DFT results

crystal, case, method, remark, ¹⁷O quadrupolar coupling constant C_Q [MHz]
InGaZnO4 (amorphous), "O atom (bonded to 1 Ga and 2 Zn; to 2 Ga and 2 Zn without the defect; 3.08 Å from the defect) at an O vacancy holding one H (charge -1; as H on metal; the missing O was bonded to 1 Ga and 3 Zn; nearest metals Zn at 1.8 Å, Zn at 1.9 Å, Zn at 2.0 Å, Ga at 3.0 Å and In at 3.3 Å)", LAK on r2SCAN geometries, "such values missed their lab check; a learned potential made the glass; it may ionize in a larger cell; metals trap two of the electrons, and in HSE06 such forms are almost never as stable as charge +1", 4.50